Simulation summary

* monoclinic AlGa4AsP2Sb2 [Cm]: revPBE+D3(BJ) (remark: doubtful: it includes the strain energy of another functional's geometry) energy of mixing from Ga4AlAs3Sb2 and Ga4AlP3Sb2 in the Cm structure 4.152 meV/atom